Computed values

compound & symmetry & system & theory & remark & surface energy [J/m²] & experiment \\
\hline
layered hexagonal aluminum nitride & - & (11$\bar{2}$0) facet, 6.6 Å film & DFT-PBEsol & - & 2.14 & - \\
α-cadmium(II) sulfate & - & (100) facet, 9.8 Å film & DFT-PBEsol & - & 0.39 & - \\
monoclinic NiFe & C2/m, no. 12 & (100) facet, 4.1 Å film & MACE-MPA-0 (machine-learned potential) & - & 1.75 & - \\
tetragonal niobium arsenide & I4$_{1}$md, no. 109 & (110) facet, 8.5 Å film & DFT-PBE & doubtful: it includes the strain energy of another functional's geometry & 1.82 & - \\
monoclinic TiTa$_{2}$W$_{3}$ & P2/m, no. 10 & (100) facet, 8.4 Å film & EAM (force field) & - & 2.81 & - \\
Pt2Ni3Cu & P2/m & (001) surface, 18.7 Å film & DFT-PBE & doubtful: it includes the strain energy of another functional's geometry & 1.38 & - \\
TiHfCN & R3m & (11-20) surface, 4.7 Å film & DFT-PBE & doubtful: it includes the strain energy of another functional's geometry & 3.33 & - \\
orthorhombic CuAl$_{4}$ & Immm, no. 71 & (010) facet, 7.7 Å film & DFT (LDA) & - & 1.19 & - \\
rhombohedral TaGe$_{2}$Sb & R3m, no. 160 & (11$\bar{2}$0) facet, 7.3 Å film & DFT-PBEsol & - & 0.78 & - \\
tetragonal ordered InP$_{0.8}$As$_{0.2}$ & I$\bar{4}$m2, no. 119 & (100) facet, 6.4 Å film & MACE-MPA-0 (machine-learned potential) & - & 0.55 & - \\
GeCSi6 & Cm & (010) surface, 3.7 Å film & DFT-PBEsol & doubtful: it includes the strain energy of another functional's geometry & 1.08 & - \\
Cu & Fm-3m & (001) surface, 14.3 Å film & DFT-r2SCAN & - & 1.76 & Cu (Fm-3m): mean surface energy 1.7 J/m² (approximate, solid-vapour) \\
LiMg2 & R32 & (10-10) surface, 4.7 Å film & DFT (LDA) & doubtful: it includes the strain energy of another functional's geometry & 0.79 & - \\
monoclinic ordered W$_{0.5}$Mo$_{0.5}$Si$_{2}$ & C2/m, no. 12 & (100) facet, 15.6 Å film & PET-MAD-S 1.6 (machine-learned potential) & - & 2.14 & - \\
rock-salt SnSe & Fm-3m & (110) surface, 14.7 Å film & PET-OMAD-S (machine-learned potential) & - & 0.42 & - \\
rhombohedral Ge$_{3}$C & R3m, no. 160 & (11$\bar{2}$0) facet, 3.6 Å film & DFT-PBE & doubtful: it includes the strain energy of another functional's geometry & 0.40 & - \\
orthorhombic diiron nitride & Pbcn, no. 60 & (001) facet, 7.1 Å film & DFT-PBEsol & doubtful: it includes the strain energy of another functional's geometry & 2.17 & - \\
β-NaFeO2-type LISe & - & (010) facet, 12.8 Å film & r2SCAN+rVV10 & - & 0.53 & - \\
orthorhombic hafnium dioxide & Pca2$_{1}$, no. 29 & (100) facet, 7.8 Å film & MACE-MPA-0 (machine-learned potential) & - & 2.59 & - \\
InBAlAs3(100) slab & Imm2, no. 44 & 7.6-Å-thick slab & DFT (LDA) & doubtful: it includes the strain energy of another functional's geometry & 0.71 & - \\
beta-tin & - & (110) facet, 4.2 Å film & DFT-PBEsol & doubtful: it includes the strain energy of another functional's geometry & 0.51 & Sn (I41/amd): mean surface energy 0.685 J/m² (in Sn vapour, wire stretching) \\
orthorhombic ordered W$_{0.5}$Mo$_{0.5}$ & Cmmm, no. 65 & (010) facet, 8.9 Å film & PET-OMat-S (machine-learned potential) & - & 3.01 & - \\
delafossite PdCoO$_{2}$ & R$\bar{3}$m, no. 166 & (11$\bar{2}$0) facet, 5.7 Å film & PBEsol+U & doubtful: it includes the strain energy of another functional's geometry & 1.82 & - \\
hexagonal tungsten disilicide & P6$_{4}$22, no. 181 & (0001) facet, 4.4 Å film & DFT-PBE & - & 2.06 & - \\